## Sr₂SnTiO₆ in Fm-3m, no. 225, pressurized to 5 GPa
rigid-ion Morse (force field) results
average volume per atom: 12.4 A^3/atom

## TlSe-type InGaSe2 in I4/mcm
LDA results
average volume per atom: 23.8 A^3/atom

## zinc blende CdSe, biaxially strained by -1% in the (001) plane
PBE results
theoretical lowest direct band-gap energy E_dir: 0.475 eV
expt.: unstrained CdSe (zincblende, F-43m): band gap 1.7 eV (300 K)

## BaSrTi2O6 in Fm-3m, +4.5% shear strain between [110] and [001]
PBE results
mean NN distance: 2.149 Å
smallest first-neighbour distance of barium: 2.773 Å
longest Ba–X distance (X = first-shell neighbor): 2.863 Å

## Fe₂Co₃Au₃ in P4mm, no. 99
PET-OMat-S (machine-learned potential) results
remark: without LO-TO splitting
ω_max(Γ): 231 cm⁻¹

## ZrTiVN₃ in P3m1, no. 156, ε_[1-100] = +0.8%, uniaxial
r²SCAN results
unit cell dimension a: 3.085 Å
cell parameter along the c axis: 7.400 Å
ρ_calc: 6.348 g/cm³
mean NN distance: 2.136 Å
smallest first-neighbour distance of nitrogen: 2.105 Å
longest N–X distance (X = first-shell neighbor): 2.257 Å

## TiTaSi2 in P-6m2, +1.12% shear strain between [11-20] and [0001]
rev-vdW-DF2 results
average DOS within approximately ±0.2 eV of the Fermi level: 0.446 states/eV per atom
mean carrier speed at the Fermi energy: 6.236 10⁵ m/s
total energy per atom referenced to zero strain: 0.702 meV per atom
shear stress τ: 1.293 GPa

## CuAu-ordered Ga₀.₅Al₀.₅N in P-4m2, no. 115
PBEsol results
unit cell dimension a: 3.142 Å
cell parameter along the c axis: 4.424 Å
ρ_calc: 4.741 g/cm³
mean NN distance: 1.908 Å
smallest first-neighbour distance of nitrogen: 1.895 Å
longest N–X distance (X = first-shell neighbor): 1.948 Å

## ordered InSe₀.₅S₀.₅ in P-3m1, no. 164
PBE+D4 results
electron effective mass m*: 0.09 m0

## Mn₂GeB in Pmn2₁, no. 31
LDA (VWN) results
average DOS within approximately ±0.2 eV of the Fermi level: 0.822 states/eV per atom
spin polarization near the Fermi level: -8.19 %
largest local magnetic moment (spin contribution): 1.617 Bohr magnetons

## Ta3Te5Se in Cm
PET-OMat-S (machine-learned potential) results
remark: without LO-TO splitting
ω_max(Γ): 226 cm⁻¹

## PbNdZnTaO₆ in F-43m, no. 216
PBE results
magnetic moment: 0.30 Bohr magnetons per atom

## HfZr3C4 in Pm-3m, -1.2% biaxial strain in the (110) plane
PBE results
average DOS within approximately ±0.2 eV of the Fermi level: 0.141 states/eV per atom

## In₄Te₂SeS in Cm, no. 8
vdW-DF results
remark: doubtful: the gap is so narrow that the bands may be inverted
electron effective mass m*: 0.20 m0

## tetragonal perovskite SrHfO₃, pressurized to 2.5 GPa
PET-OMat-S (machine-learned potential) results
average volume per atom: 13.7 A^3/atom

## ordered Na₀.₅Li₀.₅S in P3m1, no. 156
PBEsol results
electron effective mass m*: 0.43 m0